DFT results

CuSn4 in Ccce, +2% biaxial strain in (001), no Poisson relaxation | LDA | strain-induced change in total energy 8.433 meV per atom | direction-averaged in-plane stress σip (positive for tension) 2.804 GPa
ordered Cd0.5Hg0.5Te in P-4m2, +2% uniaxial strain parallel to [100] | Stillinger-Weber (force field) | strain-induced change in total energy 1.953 meV per atom | σ (uniaxial, tension positive) 0.925 GPa
Ba3C in P63/mcm, +1% biaxial strain in (0001), no Poisson relaxation | PET-OMat-S (machine-learned potential) | strain-induced change in total energy 0.777 meV per atom | direction-averaged in-plane stress σip (positive for tension) 0.178 GPa
Mn2AsPS6, two-dimensional (2D) nanosheet, strained +1.5% along both in-plane axes | SevenNet-l3i5 (machine-learned potential) | strain-induced change in total energy 2.768 meV per atom | average in-plane stress σ2D (+ tensile, − compressive) 0.944 N/m